Computed values

crystal; space group; theory; remark; highest optical phonon frequency at Γ [1/cm]
Ta2MoPd; Fm-3m; PET-OMat-S (machine-learned potential); without LO-TO splitting; 201
FeGa2S4; P-3m1; rVV10; without LO-TO splitting; 416